[PBEsol] Cd6S5Te (C2): mean atomic volume = 26 Å3/atom
[PBEsol] CaPdPO6 (P312) (remark: without LO-TO splitting): top zone-centre optical mode = 731 1/cm
[GW (G0W0 from PBE)] C14H10Br2 (P2_1/c), at 0.5 GPa: theoretical Eg = 5.7 eV
[MACE-MPA-0 (machine-learned potential)] InCuS (indium copper sulfide) (R-3m): mean atomic volume = 25 Å3/atom
[HSE12s] GaAs5 (gallium arsenide) (Cc): theoretical min. direct gap = 1.083 eV
[HSE06] SrPbMo2O8 (strontium lead molybdenum oxide) (I-4), -0.8% uniaxial strain along [001]: theoretical min. direct gap = 4.729 eV, E(ε) − E(0) = 0.178 meV atom⁻¹, σ (uniaxial, tension positive) = -0.591 GPa
[TASK] WNb2Cr2N5 (Imm2): DOS within ~0.2 eV of EF = 0.357 states/eV per atom, spin polarisation of the electronic states near the Fermi level = -2.99 %, largest atomic spin magnetic moment = 3.069 Bohr magnetons
[r2SCAN+rVV10] Hf2VS6 (hafnium vanadium sulfide) (R-3), at 2 GPa: magnetization M = 0.1 Bohr magnetons per atom
[r2SCAN] Cu2CdSiS2Se2 (C2): electron effective mass m* = 0.16 m0
[BEEF-vdW] Sc-Au-Sn compound ScAu2Sn (R-3m): DOS within ~0.4 eV of EF = 0.378 states/eV per atom
[PET-OMAD-S (machine-learned potential)] Sc2IrCu (Fm-3m): bulk modulus B = 129 GPa
[PBEsol] Ta-Ru-Co compound Ta4RuCo7 (P2/m), -1.2% biaxial strain in the (001) plane: mean atomic volume = 12 Å3/atom
[PET-MAD-S 1.6 (machine-learned potential)] WMoRu5Ag (Amm2): VRH shear modulus G = 115.4 GPa, Young's modulus (Voigt–Reuss–Hill average) = 299.8 GPa, ν_VRH = 0.299, longitudinal acoustic velocity (polycrystalline average) = 5.571 km s⁻¹, shear sound speed (polycrystalline) = 2.983 km s⁻¹, Debye temperature from elastic wave velocities = 408.7 K
[r2SCAN] Na2CuF4 (sodium copper fluoride) (P2_1/c): magnetization M = 0.1 Bohr magnetons per atom
[HSE06] Hf2AuNiCu2In2 (P-4m2): formation energy per atom = -0.4 eV per atom
[r2SCAN] HfV2WO10 (hafnium vanadium tungsten oxide) (P4), at 7.5 GPa: a-axis lattice constant = 6.494 Å, lattice parameter c = 3.928 Å, calculated density = 6.257 g cm⁻³, nearest-neighbor distance averaged over all atoms = 1.741 Å, shortest W nearest-neighbour distance = 1.754 Å, distance from W to its farthest first-shell neighbor = 1.902 Å